At the r2SCAN level, ScCuBi₂ (No. 129) shows a 3d-projected electron count per Sc site in the occupied bands of 1.9, an occupied Sc 3d band center relative to the Fermi level of -2.02 eV, a 3d-projected electron count per Cu site in the occupied bands of 9.8, an occupied Cu 3d band center relative to the Fermi level of -3.39 eV, a 6s-projected electron count per Bi site in the occupied bands of 1.8 and an occupied Bi 6s band center relative to the Fermi level of -11.36 eV.
According to r2SCAN, VPtB (Cmcm) has a volume-specific absorption cross-section σ_abs/V of a small sphere in H₂O (400–700 nm) of 12 μm²/μm³ and a volume-specific absorption cross-section σ_abs/V of a small sphere in H₂O (700–1350 nm) of 3.6 μm²/μm³.